Calculated properties

| crystal | symmetry | system | experiment | functional | remark | result |
|---|---|---|---|---|---|---|
| NaHSe | P4/nmm | - | NaHSe (II, R-3m): formation enthalpy = -116.3 kJ/mol | DFT (LDA) | - | ΔE<sub>f</sub> -0.59 eV per atom |
| HfW3N4 | C2/m | - | - | PET-MAD-S 1.6 (machine-learned potential) | - | cell volume per atom 10.5 A^3/atom |
| TiSi (titanium monosilicide) | Cmmm | +0.5% uniaxial deformation along [001] | unstrained TiSi (Pnma): band gap = 0 eV (metallic, no gap) | DFT-HSE06 | - | calculated bandgap 0.00 eV |
| B1 N2 Sc1 | C2/m | +1% uniaxial deformation along [100] | - | DFT-r2SCAN | - | cell volume per atom 9.3 A^3/atom |
| Mg2 S2 Se3 Zn3 | Imm2 | +1% (010) biaxial strain | - | PET-OMat-S (machine-learned potential) | - | energy relative to the unstrained structure 1.512 meV/atom; avg. in-plane stress (+ = tension) 1.021 GPa |
| Hf2 Pd3 Si4 | P-3m1 | - | - | N12 | - | spectral reflectance at 589 nm 52.34 %; refractive index n (λ = 589 nm) 3.754; optical constant k at λ = 589 nm 2.985; refractive index n (λ = 193 nm) 1.907; optical constant k at λ = 193 nm 2.099 |
| Fe1 Ir2 Zn1 | R-3m | parallel spin configuration | - | DFT (LDA) | - | cell volume per atom 12.9 A^3/atom |
| Fe3 Sn1 | Pm-3m | - | - | DFT-PBEsol | - | DOS within ~0.2 eV of E<sub>F</sub> 0.897 states/eV per atom; ⟨v<sub>F</sub>⟩ 2.395 10⁵ m/s; spin polarization near E<sub>F</sub> -51.31 %; G<sub>VRH</sub> 69.52 GPa; VRH-averaged elastic modulus E 183.9 GPa; elastic stiffness constant C<sub>11</sub> 221.0 GPa |
| S1 Sc3 Zn1 | Cmcm | - | - | MACE-MPA-0 (machine-learned potential) | - | B<sub>0</sub> 74 GPa |
| LaNbB4 | P6/mmm | - | - | DFT-r2SCAN | without LO-TO splitting | highest Γ-point phonon frequency 749 1/cm |
| Bi2 Ca5 O1 Se1 | P4/mmm | - | - | DFT-r2SCAN | - | elastic stiffness constant C<sub>13</sub> 25.50 GPa; elastic stiffness constant C<sub>33</sub> 96.71 GPa; elastic stiffness constant C<sub>44</sub> 28.37 GPa; Poisson's ratio (Hill) 0.223; longitudinal sound velocity v<sub>l</sub> (polycrystalline) 4.386 km s⁻¹; transverse elastic wave velocity in the polycrystal 2.618 km s⁻¹ |
| Ba1 Ge2 Ni1 | Cmcm | - | - | DFT-r2SCAN | - | minimum optical phonon frequency ω<sub>min</sub> at the Γ point (imaginary modes negative) 71.76 1/cm |